{"formula": "free-standing Hf0.5Zr0.5O2 slab (parent phase: antipolar orthorhombic Pbca, orientation: (211), cation layers: 5)", "case": "indexed on a 10.0 × 5.2 × 5.1 Å cell, Hf and Zr in alternate planes, at +3% biaxial strain, bare", "xc": "r2SCAN+rVV10", "remark": "not checked against measurements; it may have no barrier to the lower form; only metastable", "mean bond length of oxygen with 2 cation neighbours on the face of lower vacuum level E_vac [Å]": 2.00, "average Bader charge of O bonded to 2 cations at the surface with the lower vacuum level [e]": -1.27, "mean bond length of oxygen with 3 cation neighbours on the face of lower vacuum level E_vac [Å]": 2.17, "average Bader charge of O bonded to 3 cations at the surface with the lower vacuum level [e]": -1.34, "mean bond length of oxygen with 4 cation neighbours on the face of lower vacuum level E_vac [Å]": 2.22, "average Bader charge of O bonded to 4 cations at the surface with the lower vacuum level [e]": -1.36}
{"formula": "free-standing rutile (P42/mnm) SnO2(100) slab with 6 cation layers", "case": "2×1 cell, with 1 × (O added as a peroxide) on each face per 30 Å² cell", "xc": "r2SCAN+rVV10", "remark": "not checked against measurements", "mean surface M–(μ_2-O) bond distance [Å]": 1.98, "average Bader charge of 2-fold coordinated surface O [e]": -1.15, "mean surface M–(μ_3-O) bond distance [Å]": 2.08, "average Bader charge of 3-fold coordinated surface O [e]": -1.27, "mean bond length of peroxide O bound to 1 cation (at the surface) [Å]": 2.02, "mean Bader charge of peroxide O bound to 1 cation (at the surface) [e]": -0.58}
{"formula": "a free-standing (100) film of 6 cation layers cut from non-polar orthorhombic (Pbcn) HfO2", "case": "indexed on a 4.9 × 5.7 × 5.2 Å cell, at -3% biaxial strain, bare", "xc": "r2SCAN+rVV10", "remark": "not checked against measurements; it may have no barrier to the lower form; only metastable", "mean bond length of oxygen with 2 cation neighbours on the face of lower vacuum level E_vac [Å]": 1.97, "average Bader charge of O bonded to 2 cations at the surface with the lower vacuum level [e]": -1.21, "mean bond length of oxygen with 4 cation neighbours on the face of lower vacuum level E_vac [Å]": 2.25, "average Bader charge of O bonded to 4 cations at the surface with the lower vacuum level [e]": -1.38}